Simulation summary

Task: estimate the LDA (VWN) result for Ag5Pd (#65) (+2.4% biaxial strain in the (100) plane).
Answer: density of states within about 0.2 eV of the Fermi level 0.290 states/eV per atom